DFT results

- Hf₅Sn₂C₃ (R3̄m): r²SCAN number of electrons in occupied 5d states per Hf atom 2.9, number of electrons in occupied 5s states per Sn atom 1.4, normalized first moment of the occupied Sn 5s projected density of states about EF -7.92 eV, number of electrons in occupied 5p states per Sn atom 2.8, normalized first moment of the occupied Sn 5p projected density of states about EF -3.43 eV, number of electrons in occupied 2p states per C atom 3.3
- Fe₅P₆TeO₂₄ (P1): r2SCAN+U number of electrons in occupied 5p states per Te atom 1.6, band center ε_5p − E_VBM of occupied Te states -7.96 eV, number of electrons in occupied 2p states per O atom 5.1, band center ε_2p − E_VBM of occupied O states -4.17 eV
- Rb₃PrAc₂S₆ (C2/m): r2SCAN+rVV10 number of electrons in occupied 3p states per S atom 4.9, band center ε_3p − E_VBM of occupied S states -0.90 eV
- BiIn₂MoO₈ (Cmmm): r²SCAN number of electrons in occupied 5p states per In atom 0.7, normalized first moment of the occupied In 5p projected density of states about EF -4.27 eV, number of electrons in occupied 4d states per Mo atom 3.3, normalized first moment of the occupied Mo 4d projected density of states about EF -5.05 eV, number of electrons in occupied 2p states per O atom 4.9, normalized first moment of the occupied O 2p projected density of states about EF -3.30 eV
- CuAu₄Al (Cmmm): r²SCAN number of electrons in occupied 3d states per Cu atom 9.8, normalized first moment of the occupied Cu 3d projected density of states about EF -2.34 eV, number of electrons in occupied 5d states per Au atom 9.7, normalized first moment of the occupied Au 5d projected density of states about EF -4.89 eV, number of electrons in occupied 3p states per Al atom 2.4, normalized first moment of the occupied Al 3p projected density of states about EF -4.25 eV
- Pb4BiO4(PO4) (P-1): r2SCAN+rVV10 number of electrons in occupied 6p states per Bi atom 1.4, band center ε_6p − E_VBM of occupied Bi states -3.60 eV, number of electrons in occupied 3p states per P atom 1.1, band center ε_3p − E_VBM of occupied P states -5.54 eV, number of electrons in occupied 2p states per O atom 5.0, band center ε_2p − E_VBM of occupied O states -2.84 eV
- La₃Pd₃In₂Sn (Amm2): r²SCAN number of electrons in occupied 5s states per In atom 1.1, normalized first moment of the occupied In 5s projected density of states about EF -5.43 eV, number of electrons in occupied 5p states per In atom 2.1, normalized first moment of the occupied In 5p projected density of states about EF -2.04 eV, number of electrons in occupied 5s states per Sn atom 1.3, normalized first moment of the occupied Sn 5s projected density of states about EF -7.42 eV
- Cs3SbF8 (P63mc): r²SCAN number of electrons in occupied 2p states per F atom 5.7, band center ε_2p − E_VBM of occupied F states -2.97 eV
- Ni₃RhZn (P2₁/m): r²SCAN number of electrons in occupied 3d states per Ni atom 8.8, normalized first moment of the occupied Ni 3d projected density of states about EF -2.01 eV, number of electrons in occupied 4d states per Rh atom 8.5, normalized first moment of the occupied Rh 4d projected density of states about EF -2.88 eV, number of electrons in occupied 3d states per Zn atom 10, normalized first moment of the occupied Zn 3d projected density of states about EF -7.30 eV
- Cr2Ti3Nb(PO4)6 (P1): r2SCAN+U number of electrons in occupied 3d states per Cr atom 4.3, band center ε_3d − E_VBM of occupied Cr states -2.19 eV, number of electrons in occupied 3d states per Ti atom 2.1, band center ε_3d − E_VBM of occupied Ti states -3.59 eV, number of electrons in occupied 4d states per Nb atom 2.6, band center ε_4d − E_VBM of occupied Nb states -7.34 eV
- C₁₈H₁₉NO (P1̄): r2SCAN+rVV10 number of electrons in occupied 2p states per N atom 3.2, band center ε_2p − E_VBM of occupied N states -4.47 eV
- Pb₃Bi₂F₁₂ (P1): r²SCAN number of electrons in occupied 6p states per Bi atom 1.0, band center ε_6p − E_VBM of occupied Bi states -3.97 eV, number of electrons in occupied 2p states per F atom 5.6, band center ε_2p − E_VBM of occupied F states -2.59 eV
- GaRh₅S₈ (F4̄3m): r²SCAN number of electrons in occupied 4s states per Ga atom 1.0, normalized first moment of the occupied Ga 4s projected density of states about EF -8.36 eV, number of electrons in occupied 4p states per Ga atom 1.7, number of electrons in occupied 4d states per Rh atom 7.9, normalized first moment of the occupied Rh 4d projected density of states about EF -2.96 eV, number of electrons in occupied 3p states per S atom 4.4
- Cs₂KInSb₂ (Ibam): r2SCAN+rVV10 number of electrons in occupied 5p states per In atom 1.9, number of electrons in occupied 5s states per Sb atom 1.7, band center ε_5s − E_VBM of occupied Sb states -8.04 eV, number of electrons in occupied 5p states per Sb atom 4.2, band center ε_5p − E_VBM of occupied Sb states -1.03 eV
- NaLiF2 (R-3m): r²SCAN number of electrons in occupied 2p states per F atom 5.8, band center ε_2p − E_VBM of occupied F states -0.84 eV
- bismuth(III) arsenate (I4₁/amd): r²SCAN number of electrons in occupied 4p states per As atom 1.2, band center ε_4p − E_VBM of occupied As states -4.76 eV, number of electrons in occupied 2p states per O atom 5.0, band center ε_2p − E_VBM of occupied O states -2.54 eV
- AcNpHfO6 (P-31c): r2SCAN+U number of electrons in occupied 5f states per Np atom 3.6, band center ε_5f − E_VBM of occupied Np states -1.66 eV, number of electrons in occupied 5d states per Hf atom 1.7, band center ε_5d − E_VBM of occupied Hf states -3.95 eV, number of electrons in occupied 2p states per O atom 4.7, band center ε_2p − E_VBM of occupied O states -3.11 eV
- Mg₅In₂Ga₂ (Cmce): r²SCAN number of electrons in occupied 4p states per Ga atom 3.3, normalized first moment of the occupied Ga 4p projected density of states about EF -2.69 eV
- BaLa2Te4 (Cmcm): r2SCAN+rVV10 number of electrons in occupied 5p states per Ba atom 6.0, band center ε_5p − E_VBM of occupied Ba states -12.91 eV, number of electrons in occupied 5d states per La atom 1.8, number of electrons in occupied 4f states per La atom 0.2, band center ε_4f − E_VBM of occupied La states -0.93 eV, number of electrons in occupied 5s states per Te atom 1.8
- C₂₆H₃₈N₆S₂ (P1̄): r2SCAN+rVV10 number of electrons in occupied 2p states per C atom 2.8, band center ε_2p − E_VBM of occupied C states -5.23 eV, number of electrons in occupied 1s states per H atom 0.7, band center ε_1s − E_VBM of occupied H states -5.74 eV, number of electrons in occupied 2p states per N atom 3.6, band center ε_2p − E_VBM of occupied N states -5.05 eV
- SrNiAl₃ (Pnma): r²SCAN number of electrons in occupied 3d states per Ni atom 8.9, normalized first moment of the occupied Ni 3d projected density of states about EF -2.25 eV, number of electrons in occupied 3p states per Al atom 2.4, normalized first moment of the occupied Al 3p projected density of states about EF -2.89 eV
- Pb₄ScSb₃O₁₃ (R3m): r²SCAN number of electrons in occupied 6s states per Pb atom 1.8, band center ε_6s − E_VBM of occupied Pb states -5.43 eV, number of electrons in occupied 6p states per Pb atom 1.0, band center ε_6p − E_VBM of occupied Pb states -2.96 eV, number of electrons in occupied 3d states per Sc atom 1.1, band center ε_3d − E_VBM of occupied Sc states -2.64 eV
- Ca₅Sn₃ (I4/mcm): r²SCAN number of electrons in occupied 5s states per Sn atom 1.7, normalized first moment of the occupied Sn 5s projected density of states about EF -6.58 eV, number of electrons in occupied 5p states per Sn atom 4.2, normalized first moment of the occupied Sn 5p projected density of states about EF -1.14 eV
- CdFeSnO₄ (Imma): r2SCAN+U number of electrons in occupied 5p states per Sn atom 0.9, normalized first moment of the occupied Sn 5p projected density of states about EF -5.58 eV, number of electrons in occupied 2p states per O atom 5.2, normalized first moment of the occupied O 2p projected density of states about EF -4.20 eV